Computed values

When monoclinic K28H26O [Cm, No. 8] is calculated with r²SCAN+rVV10, the B0 is 15 GPa.
We ran r²SCAN+rVV10 on monoclinic Al2Ge5O13 [P2/m, No. 10] and found that its B0 is 235 GPa.